Computed values

Si(100)-(2×1), with one H on each dimer atom, reaction SiMe3(NMe2) → SiMe3* + NMe2* (opening one of the surface's Si-Si bonds; SiMe3(NMe2) = (dimethylamino)trimethylsilane), 1.18 nm² cell, gas at 10 Pa by transition-state theory on HSE06-D3(BJ)//r2SCAN+rVV10 (remark: r2SCAN+rVV10 missed its lab check on sticking probabilities; the product can fall back, so it assumes a further step that takes 1 s; with estimated vibrations) -> log10 of the net rate per site in s⁻¹, ignoring competing reactions (150 °C) -22.0, log10 of the net rate per site in s⁻¹, ignoring competing reactions (250 °C) -18.2, log10 of the net rate per site in s⁻¹, ignoring competing reactions (350 °C) -15.6, log10 of the net rate per site in s⁻¹, ignoring competing reactions (450 °C) -14.7
monoclinic Ga2O3, vanadium-for-gallium substitution, 4i site, CN = 6 (O), mean d = 2.00 Å by DD-RSH-CAM (remark: this method missed its lab check on levels) -> zero phonon line (electron capture at charge +1) 2.95 eV, relaxation energy (electron capture at charge +1) 1.16 eV, mean phonon energy (electron capture at charge +1) 88 meV, lower bound on the Huang Rhys factor (electron capture at charge +1) 13.2, classical barrier to nonradiative capture (electron capture at charge +1) 0.69 eV, emission peak if radiative (electron capture at charge +1) 1.79 eV
a-In-Ga-Zn-O (In:Ga:Zn = 2:1:1) containing an O_i defect, where, in charge state 0, a peroxide bond joins an O lying 2.01 Å from Ga and 2.18 Å from In to an O lying 2.20, 2.21 and 2.60 Å from three In atoms, E_F at the conduction band bottom, referenced to half the energy of O2 by r²SCAN (remark: a learned potential made the glass; not checked against measurements, and a related check on crystals missed; one site in one model) -> formation energy (charge 0) 0.70 eV, formation energy (charge -2) -0.22 eV
interstitial O in amorphous InGaZnO4, at a site where it rests at charge 0 as a peroxide ion, with O bonded to In at 2.22 Å, and O bonded to Ga at 1.92 Å, Ga at 2.08 Å, In at 2.39 Å, Fermi level at the conduction band minimum, against ½O2 by HSE06 (remark: a learned potential made the glass; not checked against measurements, and a related check on crystals missed; one site in one model; includes a lasting rearrangement of the glass) -> formation energy (charge -2) -1.06 eV
clean W(110), reaction HfCp(NMe2)3 → C11H22HfN3* + H* (by C-H scission; HfCp(NMe2)3 = (cyclopentadienyl)tris(dimethylamido)hafnium) at a full inhibitor layer of octylphosphonic acid (bound by OctPO3H2 → PC8H18O3* + ½ H2; 5.4 per nm²), less one molecule per cell,, 1.48 nm² supercell, gas pressure 10 Pa by transition-state theory on optB88-vdW//r2SCAN+rVV10 (remark: not checked against measurements; a surface atom is drawn up, over an unknown barrier; from a constrained structure, not a true saddle; the reference layer relaxed to a lower form; with estimated vibrations) -> log10 of the rate constant of the reaction from the adsorbed state in s⁻¹ (250 °C) -71.7
V_O with added H near the a-HfO2/a-InGaZnO4 interface, distance from interface 1 into the amorphous HfO2: 1.1 Å by HSE06 (remark: one site in one model; a nearby site is lower; a lower state of another sort isn't counted; a lower structure may be missing; the passivant doesn't stay bonded at the defect; includes a wider rearrangement of the stack; not checked against measurements) -> passivation reaction energy (negative if exothermic) exchanging atoms with H2 molecules (Fermi level at mid-gap of amorphous InGaZnO4) -4.31 eV
aqueous conversion of [MoO2(C2O4)(H2O)2] (distorted octahedral, singlet, ligand bound by 2 carboxyl O) to [MoO2(C2HO4)(OH)(H2O)2] (octahedral, singlet, ligand bound by 1 carboxyl O, protonated at carboxyl O), balanced by liquid water; ligand, in any protonation state: oxalate by ωB97M-V/SMD//B3LYP-D4 with no outer waters (remark: not checked against measurements) -> standard Gibbs energy change at 25 °C 12.6 kJ/mol
gas-phase reaction WBr3 → WBr2 + Br by r2SCAN-D4//PBE0-D3(BJ) (remark: not checked against measurements; a ground state's spin is unsure) -> reaction enthalpy at 298 K 370.9 kJ/mol
gaseous InMeF2 by PBE0-D3(BJ) -> dipole moment 4.66 D, HOMO energy -9.25 eV, theoretical HOMO-LUMO gap 7.45 eV, zero-point energy 102.7 kJ/mol, standard entropy at 298 K 332 J/(mol K), harmonic wavenumber of the strongest infrared band 587 cm-1
ScAg2 (I4/mmm), geometry optimized at the r²SCAN level by PBEsol + Boltzmann transport with a constant relaxation time (remark: the same calculation in r2SCAN missed its lab check on Hall coefficients for a constant mean free path; the mean Hall coefficient's sign depends on the scattering that is assumed) -> ordinary weak-field Hall coefficient at 295 K (negative if electron-like) (field along a) -2.99 ×10⁻¹⁰ m³/C, ordinary weak-field Hall coefficient at 295 K (negative if electron-like) (field along c) 1.23 ×10⁻¹⁰ m³/C, ordinary weak-field Hall coefficient at 295 K (negative if electron-like) (averaged over directions) -1.58 ×10⁻¹⁰ m³/C
1T-PtTe2, geometry optimized at the r²SCAN level by HSE06 + Boltzmann transport with a constant mean free path (remark: not checked against measurements; without dispersion, so weakly bound layers or chains may lie too far apart) -> transverse orbital magnetoresistance Δρ/ρ (averaged over three axes, with field times mean free path at 100 T nm) 2.0 %, transverse orbital magnetoresistance Δρ/ρ (averaged over three axes, with field times mean free path at 1000 T nm) 73 %, longitudinal orbital magnetoresistance Δρ/ρ (averaged over three axes, with field times mean free path at 100 T nm) 1.5 %, longitudinal orbital magnetoresistance Δρ/ρ (averaged over three axes, with field times mean free path at 1000 T nm) 54 %
amorphous In-Ga-Zn-O (In:Ga:Zn = 1:4:1), O atom (bonded to 1 In, 1 Ga and 1 Zn; 3.07 Å from the defect) at an O vacancy holding one H (charge +1; as H on metal; the missing O was bonded to 3 Ga; nearest metals Ga at 1.8 Å, Ga at 2.0 Å, Ga at 2.1 Å, Ga at 2.8 Å and Ga at 3.4 Å) by r²SCAN (remark: such values missed their lab check; a learned potential made the glass) -> quadrupole coupling C_Q of ¹⁷O 5.14 MHz, field-gradient asymmetry η 0.41